First-principles data

We ran SevenNet-l3i5 (machine-learned potential) on CuPb2O2F2 in Fmmm, no. 69 and found that its volume is 15.5 Å³ per atom.

When a neutral Ga antisite on the Al site (Ga_Al) in ordered Mg3Ga0.5Al0.5 in P4/mmm, no. 123 (64-atom cell) is calculated with HSE06 (remark: doubtful), the density of states within about 0.4 eV of the Fermi level is 0.311 states/eV per atom.

We ran HISS on InAl19Ga4P12Sb12 in Cm, no. 8 and found that its calculated widest gap near the Fermi level is 1.308 eV and its calculated gap between filled and empty levels is 1.308 eV.

We ran HSE06+D3(BJ) on Ti replacing Sc (Ti_Sc) (4-fold site) in Sc2I3 in C2/m, no. 12 (25% Ti) and found that its calculated widest gap near the Fermi level is 0.854 eV, its calculated gap between filled and empty levels is 0.854 eV, its net spin moment of the cell is 1 μB and its largest spin moment on one atom is 1.048 μB.

We ran r²SCAN on Cd replacing Zn (Cd_Zn) (site 2 of 3) in Zn9Hf2Sc in C2/m, no. 12 (1 in 27) and found that its lattice constant a is 8.997 Å, its lattice constant b is 5.192 Å, its lattice constant c is 8.766 Å, its mean distance from the doped site to its 6 nearest neighbours is 2.661 Å and its change in volume per atom is 1.317 %.

We ran N12 on AgCo4Ta in F-43m, no. 216 and found that its density of states within about 0.4 eV of the Fermi level is 1.354 states/eV per atom, its spin polarisation near the Fermi level is -45.41 % and its largest spin moment on one atom is 0.830 μB.

We ran PBEsol on a neutral In monovacancy (V_In) (site 2 of 4) in In5CuSe8 in C2, no. 5 (28-atom cell) (remark: doubtful) and found that its net spin moment of the cell is 0.498 μB and its largest spin moment on one atom is 0.085 μB.

When a (100)-oriented Ni5Pd2Co2 surface in C2/m, no. 12 (20.5 Å film) is calculated with HSE06 (remark: doubtful: it includes the strain energy of another functional's geometry), the surface energy is 1.52 J/m².

We ran HSE06+BSE on an atomically thin sheet of HgPH3 in P2_1/m, no. 11 (1 layer) and found that its binding energy of the lowest direct exciton is 1.243 eV and its energy of the lowest bright exciton is 2.122 eV.

We ran HSEsol on a (100)-oriented TlF3 surface in Pnma, no. 62 (8.8 Å film) and found that its ionization potential is 9.75 eV.

When a neutral Ga antisite on the Zr site (Ga_Zr) (6-fold site) in GaZr4C3 in P6_3/mmc, no. 194 (48-atom cell) is calculated with HISS, the density of states within about 0.4 eV of the Fermi level is 0.173 states/eV per atom.

When Zn2Cu4SiGeS8 in C2, no. 5 is calculated with sX-LDA, the hole mass (harmonic mean over directions) is 0.577 m_e.

We ran LDA on a neutral N monovacancy (V_N) in CoScBN in P4/nmm, no. 129 (32-atom cell) and found that its density of states within about 0.4 eV of the Fermi level is 0.423 states/eV per atom.

We ran PBEsol on a neutral Al monovacancy (V_Al) (13-fold site) in Al5Mn2Y in I4/mmm, no. 139 (32-atom cell, from the pure elements) and found that its defect formation energy is 2.83 eV.

We ran HSE06 on Sn replacing Sb (Sn_Sb) in Ga2In2As3Sb in Fmm2, no. 42 (1 in 4) and found that its substitution energy is 1.31 eV.

We ran HISS on Ni3Sb2As2 in P2_1/c, no. 14 and found that its density of states within about 0.4 eV of the Fermi level is 0.342 states/eV per atom.

When Al replacing Ga (Al_Ga) (site 3 of 3) in ordered In0.125Ga0.875Sb in Fmm2, no. 42 (14.3% Al) is calculated with WC, the calculated gap between filled and empty levels is 0.000 eV.

When Nb2MnRu3 in P4/mmm is calculated with MS-PBEl, the net moment is 0.74 μB per atom.

When Pt3Ni2Pd4 in Fmm2, no. 42 is calculated with EAM (force field), the shear modulus (Hill average) is 64.17 GPa, the Young's modulus (Hill average) is 176.6 GPa, the highest zone-centre vibration of the computed cell is 217.2 cm⁻¹, the energy of mixing from Pd4Ni5 and Pd4Pt5 in the I4/mmm structure is -39.98 meV/atom, the Poisson's ratio (Hill average) is 0.376 and the longitudinal speed of sound in a polycrystal is 4.638 km/s.

When a (11-20)-oriented Ni3Pt3Co surface in R3m, no. 160 (6.6 Å film) is calculated with r²SCAN (remark: doubtful: it includes the strain energy of another functional's geometry), the surface energy is 2.11 J/m².

We ran r²SCAN on a neutral Co vacancy (next to 11 Co and 1 Cu) in Co8Cu in I4/mmm (27-atom cell, Cu-rich) and found that its defect formation energy is 1.67 eV.

We ran HSEsol on a neutral Ti-on-Te antisite (next to 2 Ni and 2 Ti) in TiNi2Te3 in P21/m (24-atom cell) and found that its density of states within about 0.4 eV of the Fermi level is 0.480 states/eV per atom.

We ran PET-OMAD-S (machine-learned potential) on AuHf4C2P in P-6m2, no. 187 (remark: without LO-TO splitting) and found that its top optical phonon is 545 cm⁻¹.

When a (11-20)-oriented CuNiTa surface in P-6m2, no. 187 (4.1 Å film) is calculated with r²SCAN, the work function is 4.64 eV.